- ZnGa2TiN4 (I-42m, No. 121): r2SCAN+rVV10 volume per atom 11.6 A^3/atom
- BaAgBi (P63/mmc), (0001) surface: r2SCAN meta-GGA vacuum work function 1.34 eV
- CaSnSe2(0001) (R-3m, No. 166): RPBE ΔE_H (RPBE) 1.35 eV
- MgHf2N3 (Pnma, No. 62): r2SCAN meta-GGA bulk elastic modulus 243 GPa